Simulation summary

When Fr2MgH4 in #139 is calculated with r²SCAN, the formation energy is -0.27 eV/atom. We ran r²SCAN on β-YbAlB4 and found that its colour CIELAB (L*) is 73, its colour CIELAB (a*) is 1, its colour CIELAB (b*) is 8 and its colour CIELAB (C*) is 8.